DFT results

Within DFT-LDA, Ag2Au2SeS [Pm] (remark: doubtful: it includes the strain energy of another functional's geometry) is found to have an excess enthalpy over a mechanical mixture of P21/m AgAuS and P21/m AgAuSe of 5.125 meV atom⁻¹.